YPdP (P6<sub>3</sub>/mmc, hexagonal) by DFT-PBEsol -> crystal density 6.857 g/cm^3, mean nearest-neighbor separation 2.589 Å, lattice parameter along the a axis 4.109 Å, cell length c 7.495 Å, mean Y-site bond distance (CN = 12) 3.023 Å
Ga<sub>3</sub>Al<sub>2</sub>As<sub>2</sub>Sb<sub>3</sub> (R3m, rhombohedral) by DFT-HSE06 -> lattice parameter along the a axis 4.213 Å, cell length c 51.63 Å, crystal density 4.885 g/cm^3, mean nearest-neighbor separation 2.548 Å
BeHgZn3S5 (R3m) by DFT-r2SCAN -> ε<sub>s</sub> 10.7
BaPdTe (P-6m2, hexagonal) by rev-vdW-DF2 -> formation energy -1.14 eV atom⁻¹
TiCu<sub>3</sub>In<sub>4</sub> (P4/mmm, tetragonal) by rVV10 -> density of states within about 0.2 eV of the Fermi energy 0.532 states/eV per atom
Nb<sub>2</sub>Mn (I4/mcm, tetragonal) by HISS -> total magnetic moment per atom 0.52 μB per atom
RbCdYF<sub>6</sub> (P312, trigonal) by DFT-r2SCAN -> average electron effective mass 0.65 m_e
Cu3Ni3Sn2 (Fmmm), +3% biaxial strain in the (100) plane by WC -> density of states within about 0.2 eV of the Fermi energy 0.575 states/eV per atom
LaPd2Sn (R-3m) by DFT-HSE06 -> density of states within about 0.2 eV of the Fermi energy 0.520 states/eV per atom, mean Fermi velocity ⟨v<sub>F</sub>⟩ 6.318 10⁵ m/s, G<sub>H</sub> 31.90 GPa, modulus of elasticity (Hill average) 84.49 GPa, c<sub>11</sub> 153.2 GPa, c<sub>12</sub> 74.42 GPa
1T-HfSe2 (P-3m1), +0.75% biaxial strain in the (0001) plane by rev-vdW-DF2 -> energy relative to the unstrained structure 0.814 meV atom⁻¹, mean in-plane stress σ<sub>∥</sub> (positive = tensile) 0.992 GPa
TiIrRhPb (I-4m2, tetragonal) by PBEsol+SOC -> density of states within about 0.2 eV of the Fermi energy 0.525 states/eV per atom, mean Fermi velocity ⟨v<sub>F</sub>⟩ 2.374 10⁵ m/s
Y<sub>2</sub>VAsO<sub>8</sub> (I-4m2, tetragonal) by PET-OMAD-S (machine-learned potential) -> volume 13.2 Å³ per atom